Computed values

[r2SCAN+rVV10] otherwise clean Si(001)-2×1 with an in-plane strain of +3.0%, reaction SiH2* → SiH* + H* (decomposition of an adsorbed fragment; the group's H moves to a surface Si atom that is two bonds from its site) bridging the two atoms of one dimer (Si and Si), 2.51 nm² cell (remark: a bare dimer is flat rather than buckled in some state; on this stretched face a flat dimer may be lower): transition-state interatomic distance of the H–Si bond made in the reaction = 1.68 Å, TS bond length of the Si–H bond that is cleaved = 2.08 Å, lower bound on the magnitude of the imaginary frequency at the transition state = 821 cm-1